Simulation summary

At the EAM (force field) level, Cu₄Co₃Ti₃ (space group P3m1, No. 156) (remark: doubtful: it relaxed to a cell whose proportions differ from the given one's by over 8%; without LO-TO splitting) shows a maximum zone-center phonon frequency (no LO-TO splitting) of 302 cm-1.

At the PBEsol level, Al₄Ni₂PtTi (space group R3m, No. 160) shows an average volume per atom of 14 Å³ per atom.